O jump through the O-Si(IV)-O unit at site 61 (Si-O-Si bond angles 130° and 133°) in model G of amorphous SiO2 subjected to a strain of +3.0%
functional: PET-MAD (a learned potential)
hop reaction energy (EFS − EIS): -1.18 eV
migration barrier: 1.58 eV